DFT results

compound  case  theory  remark  quadrupole coupling C_Q of ¹¹⁵In [MHz]  field-gradient asymmetry η
amorphous In-Ga-Zn oxide (In:Ga:Zn = 3:1:2)  In atom (neighbours O at 2.03, 2.14, 2.15, 2.15 and 2.35 Å; nearest metal Zn at 3.01 Å; 2.36 Å from the defect) at an O vacancy (charge +2; the missing O was bonded to 3 In and 1 Zn; nearest metals In at 2.4 Å, In at 2.4 Å, In at 2.4 Å, Zn at 2.9 Å and In at 3.2 Å)  LAK on r2SCAN geometries  such values missed their lab check, which had only other elements; a learned potential made the glass  -318  0.34